RPBE-D3//r2SCAN+rVV10 gives ZnEt2 adsorbed on Ge(110), with one H on each top Ge atom (molecular adsorption, coverage 0.74 nm⁻²) (remark: not checked against measurements) an E_slab+ads − E_slab − E_ads,free of -0.49 eV.
DFT-HSE06 predicts that an N atom (bonded to 3 Si at 1.71 to 1.78 Å; 3.2 Å from the defect's centre; 0.8 Å into the amorphous SiO2 from the interface) at an N vacancy with added Cl (charge 0; 1.9 Å into the amorphous SiO2 from the interface) in a stack of SiO2 film on Si3N4 (remark: one small model of the interface; atoms move off their sites) has a net charge on N from ground-state IAO population analysis of -1.11 e.
DFT-r2SCAN predicts that an O atom (bonded to 1 In, 2 Ga and 1 Zn; 3.26 Å from the defect) at an O vacancy holding one H (charge +1; as H on metal; the missing O was bonded to 2 In, 1 Ga and 1 Zn; nearest metals In at 2.0 Å, Zn at 2.1 Å, In at 2.4 Å, Ga at 3.0 Å and Ga at 3.3 Å) in amorphous In-Ga-Zn oxide (In:Ga:Zn = 1:3:2) (remark: such values missed their lab check; a learned potential made the glass; the sign means little, as η is near 1) has a C_Q(¹⁷O) of -2.47 MHz and an electric field gradient asymmetry parameter of 0.98.
DFT-PBEsol gives S diffusion along the coincidence interface of Rh(111) with bcc Ta(110) (matched at 6:5 surface cells, rotated by 19.5°, Ta strained by -0.4% and -2.4%) (remark: the same calculation in r2SCAN missed its lab check; an idealized interface; may depend on the cell's width; metastable, as the host can rebuild around the defect) an energy of the S_Rh–v_Rh pair above the most favourable S configuration there of 0.98 eV.
DFT-r2SCAN predicts that a Ga atom (bonded to 4 O; 3.42 Å from the defect) at an O vacancy with one H 2.8 Å away (charge -1; as H on metal; the missing O was bonded to 2 Ga and 1 Zn; the metals nearest to the vacant site are Ga at 1.5 Å, Ga at 1.5 Å, Zn at 2.6 Å, Ga at 3.5 Å and Zn at 3.5 Å) in gallium zinc oxide (amorphous, 2 Ga per 1 Zn) (remark: not checked against measurements; a learned potential made the glass; metals trap two of the electrons; without the cell's charged background, about 0.2 eV higher per unit of positive charge; with the core hole its sign may differ) has an initial-state gallium 1s core-electron binding energy minus its mean value in the film without defects of -0.46 eV and a Ga 1s BE shift (initial state only, same atom, defective minus pristine) of -0.08 eV.
r2SCAN+rVV10 gives the reaction Si-C + HCl → Si-Cl + H-C of one molecule with one Si-C bond in hydrogenated amorphous SiC with 42 atomic percent hydrogen (simulated as Si40C44H60) (for cleavage of one typical Si–C bond of length 1.88 Å, Si center bound to 4 C, departing C bound to 2 H and 2 Si, angles at C of 107°, 108° and 111° to the bond) (remark: the glass is a bond-switching model) a ΔE_ZPE (free gas + empty glass → pre-reactive complex) of 0.05 eV, a zero-point energy correction to the transition-state energy relative to the free gas and the empty glass of 0.13 eV and a ΔE_ZPE for the reaction (starting from the free gas and the empty glass) of 0.19 eV.
r2SCAN+rVV10 gives the reaction AsH* → As* + H* (decomposition of an adsorbed fragment; the group's H moves to a surface Ge atom that is two bonds from its site) bridging the two atoms of one dimer (Ge and Ge) on otherwise clean Si(001)-2×1, with its top layer of Ge (2.36 nm² cell) an outward dipole change Δμ per cell (TS − initial surface) of -0.07 e Å.
HSE06 on r2SCAN geometries predicts that an O atom (bonded to 2 Ga and 1 Zn; 3.04 Å from the defect) at an O vacancy holding one H (charge -1; as H on metal; the missing O was bonded to 2 Ga and 1 Zn; nearest metals Ga at 1.4 Å, Ga at 2.0 Å, Zn at 2.0 Å, Ga at 3.3 Å and Ga at 3.5 Å) in amorphous Ga-Zn oxide (Ga:Zn = 1:1) (remark: such values missed their lab check; a learned potential made the glass; metals trap two of the electrons; includes a lasting rearrangement of the glass) has a C_Q(¹⁷O) of 5.58 MHz.